Calculated properties

the cleavage of the Ge–Ge bond in the Ge cluster model Ge(OH)$_{2}$F-GeH$_{3}$ by aqueous HF$_{2}$⁻ (associative attack at 1 molar etchant, with 3 more water molecules included explicitly) was studied in r2SCAN-D4/SMD//B3LYP-D4 (remark: this method missed its lab check), where its free energy of the pre-reaction complex with respect to the isolated reactants at 25 °C equals 12.4 kJ mol⁻¹, its G(first intermediate, adduct) − G(separated reactants) at 25 °C equals 0.8 kJ mol⁻¹, its G(TS2) − G(separated reactants) at 25 °C (TS2: Ge–F formation + 2 H transfers) equals 55.1 kJ mol⁻¹, its free energy of intermediate 2 (an adduct) with respect to the isolated reactants at 25 °C equals 20.1 kJ mol⁻¹, its ΔG(TS3) vs. separated reactants, Ge–Ge bond breaking, T = 25 °C equals 118.3 kJ mol⁻¹ and its free energy of the third intermediate, with the bond cleaved and a new group attached to the centre, with respect to the isolated reactants at 25 °C equals 102.0 kJ mol⁻¹.
The recoil ejection of HfCl from the surface of chlorinated monoclinic HfO$_{2}$(-111) bearing 2.3 terminal Cl/nm² and 6.9 μ-Cl/nm² (outward-normal kick to the whole HfCl group incl. shared ligands, 6 Hf-O, 1 Hf-Cl and 1 Cl-Hf bonds to the surface, Hf 2.88 Å below the highest atom, 1.31 nm² cell, 0 K) was studied in HSE06 on r2SCAN geometries (remark: not checked against measurements), where its energy required to fully detach neutral HfCl without re-optimisation of either fragment equals 20.85 eV.
the reaction Mo(PhEt)2* → Mo(PhEt)* + PhEt* on Mo(110) precovered with 4.6 NH per nm² (1.75 nm² cell, PhEt: ethylbenzene) was studied in harmonic transition-state theory on rev-vdW-DF2 (remark: this method missed its lab check on clean surfaces' barriers; the path may rise further; any barrier to entering the layer is left out; only an estimate, as no saddle converged; may be too fast, as any rise to the separated fragments isn't counted), where its log10 of the reactive sticking probability at 300 °C, assuming no blocking by the layer equals -3.1.
Within HISS, a Si vacancy near the interface of HfO2/SiO2 on Si(001) (7.2 Å into the Si from interface 1, the upper (001) face of Si against SiO2, at a site bonded to 4 Si) (remark: one site in one model; the defect moves or rebonds away from this site; the same calculation in HSE06 missed its lab check) is found to have a -1/-2 trap level above the silicon valence band edge of 1.35 eV.